Computed values

Q: What does PBEsol give for PtCu2 (#189) (keeping the NiCu2 lattice)?
A: The density of states within about 0.2 eV of the Fermi level is 0.455 states/eV per atom.

Q: What does vdW-DF3-opt2 give for Mg2CuSn (P4/mmm) (on the lattice of Mg2AuSn)?
A: The density of states within about 0.2 eV of the Fermi level is 0.363 states/eV per atom.

Q: What does PBEsol give for Ba2Au (#38)?
A: The density of states within about 0.2 eV of the Fermi level is 0.874 states/eV per atom, the mean Fermi velocity is 3.329 10⁵ m/s, the shear modulus (Hill average) is 10.30 GPa, the Young's modulus (Hill average) is 26.84 GPa, the Drude plasma energy (mean over directions) is 2.940 eV and the resistivity times mean free path, ρλ (mean over directions) is 25.37 10⁻¹⁶ Ω m².

Q: What does r2SCAN+D3(BJ)+SOC give for NbVN2 (#26)?
A: The density of states within about 0.2 eV of the Fermi level is 0.122 states/eV per atom.

Q: What does HSE06 give for Si4C3Ge (#25)?
A: The density of states within about 0.2 eV of the Fermi level is 0.078 states/eV per atom.

Q: What does PBEsol give for γ-TiAl (P4/mmm) (+1.2% shear strain between [001] and [110])?
A: The density of states within about 0.2 eV of the Fermi level is 0.925 states/eV per atom, the mean Fermi velocity is 3.616 10⁵ m/s, the energy relative to the unstrained cell is 0.856 meV/atom and the shear stress is 1.446 GPa.

Task: estimate the PBEsol result for LiRh2NiC (#123).
Answer: density of states within about 0.2 eV of the Fermi level 0.830 states/eV per atom, shear modulus (Hill average) 93.35 GPa, Young's modulus (Hill average) 242.6 GPa, elastic constant C11 444.0 GPa, elastic constant C12 111.7 GPa and elastic constant C13 91.17 GPa

Task: estimate the HSE06 result for Mg3Sc4Hf (#123).
Answer: density of states within about 0.2 eV of the Fermi level 0.611 states/eV per atom